DFT results

* Bi1 Co1 La3 in I4/mcm, No. 140: GGA-PBEsol density of states within about 0.2 eV of the Fermi level 0.701 states/eV per atom
* (10-10)-oriented Ge1 Ni2 Y1 surface in P6_3/mmc, No. 194, film 3.5 angstroms in thickness: DFT-LDA density of states within about 0.2 eV of the Fermi level 0.975 states/eV per atom
* MgPt3 in Pm-3m, (111) surface, 11.3 Å film: r2SCAN+D3(BJ)+SOC density of states within about 0.2 eV of the Fermi level 0.842 states/eV per atom
* La2AuCu in Pmn21: r2SCAN+rVV10 density of states within about 0.2 eV of the Fermi level 0.644 states/eV per atom